C8H20Cl4N2Pb [#14] | r²SCAN shifted to the HSE06 gap+SOC | refractive index at 589 nm nearly parallel to a*: 1.77 | nb(589 nm): 1.81 | n at 589 nm along the indicatrix axis 8° from the crystallographic c axis: 1.82
ZrMn2F8 [#12] | r²SCAN+U shifted to the HSE06 gap | n at 589 nm along the indicatrix axis 26° from the crystallographic c axis: 1.53 | nb(589 nm): 1.55 | refractive index for 589 nm light polarised at an angle of 15° to the a-axis: 1.56
lithium oxalate (Li2C2O4) [#14] | r²SCAN shifted to the HSE06 gap | refractive index for 589 nm light polarised at an angle of 18° to the a-axis: 1.51 | nb(589 nm): 1.56 | n at 589 nm along the indicatrix axis 33° from the crystallographic c axis: 1.83
CsBr3 [Pnma] | r²SCAN+rVV10 shifted to the HSE06 gap | a-axis refractive index at 589 nm: 2.45 | nb(589 nm): 1.67 | nc(589 nm): 2.33
ThTe3 [Cmcm] | r²SCAN+rVV10 shifted to the HSE06 gap | a-axis refractive index at 589 nm: 3.95 | nb(589 nm): 3.20 | nc(589 nm): 3.32
GaFeCaO4 [#63] | r²SCAN+U shifted to the HSE06 gap | a-axis refractive index at 589 nm: 1.83 | nb(589 nm): 1.93 | nc(589 nm): 1.97
C16H13NO4S [#2] | r²SCAN+rVV10 shifted to the HSE06 gap | 589 nm refractive index along an indicatrix axis inclined at 47° to b: 1.70 | refractive index for 589 nm light polarised at an angle of 17° to the a-axis: 1.86 | n at 589 nm along the indicatrix axis 31° from the crystallographic c axis: 2.17
Pr4Na2O2Cl9 [#11] | r²SCAN shifted to the HSE06 gap | refractive index at 589 nm nearly parallel to a*: 1.80 | nb(589 nm): 1.84 | n at 589 nm along the indicatrix axis 3° from the crystallographic c axis: 2.51
CrSbI6 [#5] | r²SCAN+U+rVV10 shifted to the HSE06 gap | refractive index at 589 nm approximately along c*: 2.94 | nb(589 nm): 3.11 | refractive index for 589 nm light polarised at an angle of 3° to the a-axis: 3.12
ScAgKBr6 [#5] | r²SCAN+rVV10 shifted to the HSE06 gap | nb(589 nm): 1.67 | refractive index for 589 nm light polarised at an angle of 15° to the a-axis: 1.77 | n at 589 nm along the indicatrix axis 20° from the crystallographic c axis: 2.15
AcO3H3 [#176] | r²SCAN shifted to the HSE06 gap | real part of the refractive index at 589 nm with the electric field perpendicular to c: 1.71 | nc(589 nm): 1.73
In2Ba5As6 [#55] | r²SCAN+rVV10 shifted to the HSE06 gap | a-axis refractive index at 589 nm: 3.30 | nb(589 nm): 3.57 | nc(589 nm): 3.29
Ba2HoB2O6Cl [#11] | r²SCAN shifted to the HSE06 gap | n at 589 nm along the indicatrix axis 37° from the crystallographic c axis: 1.72 | nb(589 nm): 1.78 | refractive index for 589 nm light polarised at an angle of 31° to the a-axis: 1.79
HgAg4Ge2S7 [#9] | r²SCAN shifted to the HSE06 gap | n at 589 nm along the indicatrix axis 41° from the crystallographic c axis: 2.83 | nb(589 nm): 2.84 | refractive index for 589 nm light polarised at an angle of 44° to the a-axis: 2.97
Mg2TiGeN4 [Pmn21] | r²SCAN shifted to the HSE06 gap | a-axis refractive index at 589 nm: 2.34 | nb(589 nm): 2.26 | nc(589 nm): 2.36
K2Cu3Se4O12 [#2] | r²SCAN shifted to the HSE06 gap | 589 nm refractive index along an indicatrix axis inclined at 6° to b: 1.78 | refractive index at 589 nm approximately along c*: 1.89 | refractive index for 589 nm light polarised at an angle of 12° to the a-axis: 1.95
CaTi3O7 [Pnma] | r²SCAN shifted to the HSE06 gap | a-axis refractive index at 589 nm: 2.11 | nb(589 nm): 1.92 | nc(589 nm): 1.90
InBeKF4 [#11] | r²SCAN+rVV10 shifted to the HSE06 gap | nc(589 nm): 1.68 | n(589 nm) for E ⊥ bc: 1.79 | nb(589 nm): 3.01
CdPbSrO2Br2 [#8] | r²SCAN shifted to the HSE06 gap | refractive index for 589 nm light polarised at an angle of 43° to the a-axis: 2.08 | n at 589 nm along the indicatrix axis 11° from the crystallographic c axis: 2.13 | nb(589 nm): 2.13
FeSr3LiO6 [#167] | r²SCAN+U shifted to the HSE06 gap | real part of the refractive index at 589 nm with the electric field perpendicular to c: 2.37 | nc(589 nm): 2.41
gallium ferrite (FeGaO3) [#1] | r²SCAN+U shifted to the HSE06 gap | n at 589 nm along the indicatrix axis 10° from the crystallographic c axis: 2.13 | RI (λ = 589 nm, close to the ac-plane normal): 2.15 | refractive index at 589 nm nearly parallel to a*: 2.19
C10H12N2NiO6S2 [#2] | r²SCAN+rVV10 shifted to the HSE06 gap | 589 nm refractive index along an indicatrix axis inclined at 23° to b: 1.66 | refractive index for 589 nm light polarised at an angle of 24° to the a-axis: 1.88 | n at 589 nm along the indicatrix axis 27° from the crystallographic c axis: 2.00
InLiTeSe [#9] | r²SCAN+rVV10 shifted to the HSE06 gap | refractive index for 589 nm light polarised at an angle of 21° to the a-axis: 2.71 | nb(589 nm): 2.73 | n at 589 nm along the indicatrix axis 14° from the crystallographic c axis: 2.78
SrAgP [I41md] | r²SCAN shifted to the HSE06 gap | real part of the refractive index at 589 nm with the electric field perpendicular to c: 3.64 | nc(589 nm): 5.33